Calculated properties

[r²SCAN] K2LaIO6 (Fm-3m): E_f = -1.89 eV per atom
[r2SCAN+rVV10] MnCrTeSeI (Pnma): max. atomic moment = 4.33 Bohr magnetons, magnetization = 0.72 T, FM stabilisation energy against the most favourable competing order = 29.3 meV per magnetic atom